## amorphous In-Ga-Zn-O (In:Ga:Zn = 2:1:2), O atom (bonded to 2 In, 1 Ga and 1 Zn; 2.60 Å from the defect) at an O vacancy holding one H (charge -1; as H on metal; the missing O was bonded to 2 In and 2 Zn; nearest metals Zn at 2.0 Å, In at 2.1 Å, In at 2.3 Å, Zn at 2.4 Å and Ga at 2.7 Å)
LAK on r2SCAN geometries results
remark: such values missed their lab check; a learned potential made the glass; it may ionize in a larger cell; metals trap two of the electrons, and in HSE06 such forms are almost never as stable as charge +1
C_Q(¹⁷O): -1.93 MHz

## amorphous In-Ga-Zn-O (In:Ga:Zn = 1:3:2), O atom (bonded to 2 Ga and 1 Zn at 1.85 to 1.98 Å), defect-free, melt-quenched sample 3
r2SCAN meta-GGA results
remark: such values missed their lab check; a learned potential made the glass
C_Q(¹⁷O): 4.96 MHz
EFG asymmetry parameter η: 0.57

## amorphous In-Ga-Zn-O (In:Ga:Zn = 1:1:2), O atom (bonded to 1 In, 1 Ga and 2 Zn at 1.89 to 2.29 Å), defect-free, melt-quenched sample 1
LAK on r2SCAN geometries results
remark: such values missed their lab check; a learned potential made the glass
C_Q(¹⁷O): 4.16 MHz

## amorphous In-Ga-Zn-O (In:Ga:Zn = 1:1:4), O atom (bonded to 1 In and 2 Ga; 2.61 Å from the defect) at interstitial H (charge -1; as H on metal; nearest metals Ga at 1.5 Å, In at 2.3 Å, Zn at 2.5 Å, Zn at 2.5 Å and Zn at 3.1 Å)
LAK on r2SCAN geometries results
remark: such values missed their lab check; a learned potential made the glass; usually not the lowest form at this charge; includes a lasting rearrangement of the glass
C_Q(¹⁷O): 4.71 MHz

## amorphous In-Ga-Zn oxide (In:Ga:Zn = 5:1:3), O atom (bonded to 2 In, 1 Ga and 1 Zn; 3.43 Å from the defect) at interstitial H (charge +1; as a hydroxyl; nearest metals Zn at 2.3 Å, In at 2.6 Å, In at 2.7 Å, In at 2.7 Å and Zn at 3.0 Å)
r2SCAN meta-GGA results
remark: such values missed their lab check; a learned potential made the glass
C_Q(¹⁷O): -1.79 MHz
EFG asymmetry parameter η: 0.42

## low-density non-crystalline InGaZnO₄ (mass density 5.53 g/cm³), O atom (neighbours Zn at 1.95 Å (which has 5 O), Zn at 1.99 Å (4 O), Zn at 2.15 Å (4 O), In at 2.15 Å (6 O); 3.72 Å from the defect) at an O vacancy holding one H (charge -1; as H on metal; the missing O was bonded to 1 In, 1 Ga and 2 Zn; nearest metals Ga at 1.9 Å, Zn at 2.0 Å, In at 2.2 Å, Zn at 2.7 Å and Ga at 3.5 Å)
HSE06 on r2SCAN geometries results
remark: such values missed their lab check; a learned potential made the glass; it may ionize in a larger cell; metals trap two of the electrons, and in HSE06 such forms are almost never as stable as charge +1; the sign means little, as η is near 1
C_Q(¹⁷O): 1.90 MHz
EFG asymmetry parameter η: 0.98

## amorphous In-Ga-Zn-O (In:Ga:Zn = 3:1:2), O atom (neighbours Ga at 1.89 Å (which has 4 O), Zn at 1.95 Å (4 O), Ga at 1.95 Å (5 O); 2.87 Å from the defect) at an O vacancy (charge +2; the missing O was bonded to 1 In, 1 Ga and 2 Zn; nearest metals Zn at 2.6 Å, Zn at 2.9 Å, Ga at 3.1 Å, In at 3.1 Å and In at 3.4 Å)
HSE06 on r2SCAN geometries results
remark: such values missed their lab check; a learned potential made the glass; includes a lasting rearrangement of the glass
C_Q(¹⁷O): 6.38 MHz
EFG asymmetry parameter η: 0.41

## amorphous In-Ga-Zn-O (In:Ga:Zn = 2:3:1), O atom (bonded to 3 In; 3.07 Å from the defect) at an O vacancy holding one H (charge -1; as H on metal; the missing O was bonded to 1 In and 2 Ga; nearest metals Ga at 1.6 Å, Ga at 2.2 Å, In at 2.5 Å, Ga at 2.7 Å and Ga at 3.5 Å)
LAK on r2SCAN geometries results
remark: such values missed their lab check; a learned potential made the glass; it may ionize in a larger cell; metals trap two of the electrons, and in HSE06 such forms are almost never as stable as charge +1
C_Q(¹⁷O): 2.81 MHz

## a-Ga-Zn-O (cation ratio Ga:Zn = 1:1), O atom (bonded to 2 Ga and 1 Zn; to 2 Ga and 2 Zn without the defect; 3.59 Å from the defect) at interstitial H (charge -1; as a hydroxyl; nearest metals Ga at 2.4 Å, Zn at 2.4 Å, Ga at 2.7 Å, Ga at 2.8 Å and Ga at 2.8 Å)
r2SCAN meta-GGA results
remark: such values missed their lab check; a learned potential made the glass; metals trap two of the electrons, and in HSE06 such forms are almost never as stable as charge +1; includes a lasting rearrangement of the glass
C_Q(¹⁷O): 3.11 MHz
EFG asymmetry parameter η: 0.08

## am-Ga₂O₃, O atom (bonded to 4 Ga at 1.85 to 2.12 Å), defect-free, melt-quenched sample 2
LAK on r2SCAN geometries results
remark: such values missed their lab check; a learned potential made the glass
C_Q(¹⁷O): -2.08 MHz

## amorphous In-Ga-Zn-O (In:Ga:Zn = 4:2:3), O atom (bonded to 2 In and 2 Zn; 2.51 Å from the defect) at interstitial H (charge +1; as a hydroxyl; nearest metals Ga at 2.4 Å, Zn at 2.5 Å, In at 2.5 Å, Zn at 2.7 Å and In at 2.7 Å)
LAK on r2SCAN geometries results
remark: such values missed their lab check; a learned potential made the glass
C_Q(¹⁷O): -1.37 MHz

## amorphous In-Ga-Zn-O (In:Ga:Zn = 4:1:1), O atom (bonded to 3 In at 2.11 to 2.21 Å), defect-free, melt-quenched sample 1
HSE06 on r2SCAN geometries results
remark: such values missed their lab check; a learned potential made the glass
C_Q(¹⁷O): 4.64 MHz

## amorphous In-Ga-Zn oxide (In:Ga:Zn = 5:1:6), O atom (bonded to 2 In and 1 Zn; 3.42 Å from the defect) at interstitial H (charge +1; as a hydroxyl; nearest metals Zn at 2.4 Å, Zn at 2.5 Å, In at 2.5 Å, Zn at 2.5 Å and Ga at 2.6 Å)
r2SCAN meta-GGA results
remark: such values missed their lab check; a learned potential made the glass
C_Q(¹⁷O): 4.21 MHz
EFG asymmetry parameter η: 0.70

## amorphous In-Ga-Zn oxide (In:Ga:Zn = 1:2:1), O atom (bonded to 2 Ga and 1 Zn; 3.64 Å from the defect) at interstitial H (charge -1; as H on metal; nearest metals Zn at 1.7 Å, Ga at 1.9 Å, Ga at 2.5 Å, Ga at 2.8 Å and Zn at 3.1 Å)
HSE06 on r2SCAN geometries results
remark: such values missed their lab check; a learned potential made the glass; usually not the lowest form at this charge; includes a lasting rearrangement of the glass
C_Q(¹⁷O): 5.64 MHz

## amorphous In-Ga-Zn-O (In:Ga:Zn = 2:1:1), O atom (bonded to 2 In and 1 Zn; to 3 In and 1 Zn without the defect; 2.42 Å from the defect) at an O vacancy (charge 0; the missing O was bonded to 4 In; nearest metals In at 1.9 Å, In at 2.2 Å, In at 2.6 Å, In at 2.7 Å and Zn at 3.2 Å)
HSE06 on r2SCAN geometries results
remark: such values missed their lab check; a learned potential made the glass
C_Q(¹⁷O): 3.88 MHz

## amorphous In-Zn oxide (In:Zn = 1:2), O atom (bonded to 2 In and 2 Zn; 3.05 Å from the defect) at an O vacancy holding one H (charge +1; as H on metal; the missing O was bonded to 2 In and 2 Zn; nearest metals Zn at 1.9 Å, In at 2.1 Å, In at 2.3 Å, Zn at 2.9 Å and Zn at 3.5 Å)
r2SCAN meta-GGA results
remark: such values missed their lab check; a learned potential made the glass
C_Q(¹⁷O): 1.93 MHz
EFG asymmetry parameter η: 0.49